At the r2SCAN+rVV10 level, the Pt(111)/w-AlN(0001)/Pt(111) capacitor in short circuit (8 cation planes thick, fcc Pt strained to fit the film, abrupt single-domain model, with 2/3 N added for each outermost cation at its top interface, polarized toward the top interface, at the interface that the polarization points toward) (remark: not checked against measurements; an electrode reconstructed) shows an areal density of contacts from the film's N to the electrode's Pt of 24.0 per nm², a shortest length of contacts from the film's N to the electrode's Pt of 1.99 Å, a mean length of contacts from the film's N to the electrode's Pt of 2.03 Å, an areal density of contacts from the film's Al to the electrode's Pt of 8.0 per nm², a shortest length of contacts from the film's Al to the electrode's Pt of 2.60 Å and a mean length of contacts from the film's Al to the electrode's Pt of 2.74 Å.